Calculated properties

crystal	case	method	remark	result
solid Ga(C4H10NO)(Me)2 (C4H10NO has SMILES CNCCC[O-])	molecular crystal, space group P21, 2 formula units per primitive cell	rev-vdW-DF2	this method missed its lab check on differences between like compounds	ΔZPE of sublimation -4.5 kJ/mol
loss of one H atom from adsorbed RhH(PF₃)₄ to the Al/Rh-terminated RhAl(110) surface, leaving Rh(PF₃)₄* and H*	-	harmonic transition-state theory on RPBE//rev-vdW-DF2	further bonds break past the saddle	log10(k_rev/s⁻¹) at 300 °C, per site at unit coverages 5.4; log₁₀ of the surface reaction probability per collision from the gas phase at 300 °C -15.4